First-principles data

Calculations on Ga1 Po2 Rb1 (space group I4/mcm) with r2SCAN shifted to the HSE06 gap + SOC yield a no(589 nm) of 2.78 and a refractive index at 589 nm for light polarized along c of 3.72.
Calculations on S2 Se4 W3 (space group P-6m2) with r2SCAN+rVV10 shifted to the HSE06 gap yield a no(589 nm) of 4.53 and a refractive index at 589 nm for light polarized along c of 3.10.
Calculations on rubidium beryllium manganese sulfide (Rb2BeMnS4) (space group Fddd) with r2SCAN+rVV10 shifted to the HSE06 gap yield a na(589 nm) of 2.93, a refractive index along the b axis at 589 nm of 1.82 and a refractive index at 589 nm for light polarized along c of 1.73.
Calculations on K4Sr2SiP4 (space group Cc) with r2SCAN+rVV10 shifted to the HSE06 gap yield a n(589 nm) at 29° from c of 2.76, a refractive index for 589 nm light polarised at an angle of 32° to the a-axis of 2.79 and a refractive index along the b axis at 589 nm of 2.84.